Calculated properties

Calculations on CsCrP₂Te₇ (C2) with PW91 yield a highest spin magnetic moment among all atomic sites of 2.961 μB.
With hybrid DFT (HSE06), we obtain for Ga2Al3As5 (Cm) a calculated Eg of 1.91 eV.
Calculations on ordered MgCd₀.₅Zn₀.₅SO (Pm) with DFT (r2SCAN) yield an a-axis lattice constant of 5.880 Å, a b-axis lattice constant of 3.707 Å, a lattice constant c of 6.268 Å and a conventional-cell β of 91.84 deg.
Calculations on the FeTeSe(100) surface (Pmn2₁) (film thickness 9.4 Å) with MS2 (remark: doubtful: it includes the strain energy of another functional's geometry) yield a γ_surf of 1.19 J/m².
Calculations on a substitutional Cl impurity at the S site in a sheet of HfSSe (sublattice concentration 1/12) with DFT (PBE) yield a work function of 4.90 eV.
With HSE06@PBE, we obtain for the MgCd₂Se₃(101̄0) surface (P6₃mc) (film thickness 7.5 Å) a calculated Eg of 2.38 eV.
With DFT (PBEsol), we obtain for a neutral Ti-on-Hf antisite in Hf₂TiC₃ (P3̄m1) (supercell of 24 atoms) a DOS near EF (about ±0.4 eV) of 0.158 states/eV per atom.
Calculations on the (110) surface of NbP (I41md) (4.7 Å film) with hybrid DFT (HSE06) yield a work function of 4.62 eV.
With optB88-vdW, we obtain for a sheet of Sn2ScBiSb2Te8 (remark: doubtful) an ionization potential of 4.88 eV.
With DFT (PBEsol), we obtain for barium peroxide (BaO₂) (Immm) ((100) biaxial strain, ε∥ = -1.6%) a calculated maximum bandgap in the neighbourhood of the Fermi energy of 2.015 eV and a calculated gap between the highest occupied and lowest unoccupied levels of 2.015 eV.
With WC, we obtain for PtNiSi2 (Pmn21) a ΔHf of -0.60 eV atom⁻¹.
Calculations on the ZrTi₂NbN₄(112̄0) surface (R3m) (film thickness 7.7 Å) with MACE-MPA-0 (machine-learned potential) yield a γ_surf of 2.17 J/m².